First-principles data

formula & space group & functional & result \\
\hline
PaZrMoO6 & P-31c & HSE & calculated band gap E$_{g}$ 2.98 eV \\
Ru$_{4}$MnV$_{3}$ & R$\bar{3}$m, rhombohedral & r²SCAN & density of states at the Fermi level 0.56 per eV per atom \\